First-principles data

crystal, space group, case, theory, remark, result, measured
β-Ge3N4, P63/m, -, BLYP, doubtful, hole mass (harmonic mean over directions) 5.958 m_e, -
K3LiCr2O8, P-3m1, -, PET-OMat-S+D3(BJ) (machine-learned potential), -, bulk modulus 37 GPa, -
LiNbO3-type ZnGeO3, R3c, "+2% biaxial strain in the (0001) plane, other dimensions held", HSE06@PBE, -, computed band gap 3.04 eV, -
Fe3Ni3Si2, "Pmmm, no. 47", -2% biaxial strain in the (100) plane, GGA-PBE, -, longest distance from Fe to its first shell of neighbours 2.514 Å; strain normal to the (100) plane 2.727 %, -
N6Nb5Ti, "P-3m1, no. 164", -, SevenNet-l3i5 (machine-learned potential), -, bulk modulus 280 GPa, -
CSTa2, "R-3m, no. 166", -, GGA-PBE, -, lowest optical phonon at the zone centre (negative if imaginary) 150.1 cm⁻¹, -
Cu6InSn, "P4/mmm, no. 123", -, MACE-MPA-0 (machine-learned potential), -, volume 14.4 Å³/atom, -
InN4Sc2Y, "P1, no. 1", -, PET-OMat-S (machine-learned potential), -, shear modulus (Hill average) 110.8 GPa; Young's modulus (Hill average) 272.4 GPa; Poisson's ratio (Hill average) 0.230; longitudinal speed of sound in a polycrystal 7.443 km/s; transverse speed of sound in a polycrystal 4.410 km/s; elastic Debye temperature 622.6 K, -
C2Co6GeSn, "P4/mmm, no. 123", -, PW91, -, density of states within about 0.2 eV of the Fermi level 0.821 states/eV per atom; spin polarisation near the Fermi level -5.64 %; largest spin moment on one atom 0.410 μB, -
CdIn4Se8Zn, "C2, no. 5", -, GGA-PBEsol, -, hole mass (harmonic mean over directions) 0.233 m_e, -
AlCo3, "P-3m1, no. 164", -2% uniaxial strain along [11-20], GGA-PBE, -, mean transverse strain 0.532 %, -
HfO4Sn, "Cmmm, no. 65", +3% shear strain between [010] and [001], PET-OMat-S (machine-learned potential), -, lowest optical phonon at the zone centre (negative if imaginary) 69.72 cm⁻¹, -
Ge2SbTe5Y, "P3m1, no. 156", +0.8% uniaxial strain along [0001], rev-vdW-DF2, -, computed smallest direct gap 0.583 eV, -
In3O6Sc, "P-3m1, no. 164", -, HSEsol, -, computed band gap 2.31 eV, -
CaS3, "Pmm2, no. 25", at 1 GPa, LAK, "doubtful: the k-mesh, or the interpolation on it, may be too coarse", volume 21.7 Å³/atom, -
Al2GaLuO6, "R3, no. 146", -, GGA-PBEsol, without LO-TO splitting, highest zone-center phonon frequency 694 cm-1, -
CsF6HfK, "P3m1, no. 156", +2.4% biaxial strain in the (0001) plane, GGA-PBEsol, -, strain normal to the (0001) plane -1.826 %, -
BaAg2S2, P-3m1, -, GW (G₀W₀@PBE), -, computed smallest direct gap 1.613 eV, -
CoSi, F-43m, -, TPSS, doubtful: it includes the strain energy of another functional's geometry, energy relative to the P213 structure 1142 meV/atom, -
MgN2Si, "P3m1, no. 156", -, HSE, -, computed band gap 2.73 eV, MgN2Si (Pna21): band gap = 5.6 eV (X-ray emission and absorption)
CaO6SrTi2, "I-42m, no. 121", +1% uniaxial strain along [110], r²SCAN, -, mean transverse strain -0.215 %, -
Se3Te5V2W2, "P3m1, no. 156", no spin, DFT-LDA, doubtful: it includes the strain energy of another functional's geometry, energy relative to the ferromagnetic start 7.42 meV per V atom, -
AlN3Ti4, "P63/mmc, no. 194", -, PET-MAD-S 1.6 (machine-learned potential), -, lowest optical phonon at the zone centre (negative if imaginary) 70.27 cm⁻¹, -
TiMn2, P63/mmc, +3% uniaxial strain along [1-100], rSCAN, -, density of states within about 0.4 eV of the Fermi level 1.188 states/eV per atom, -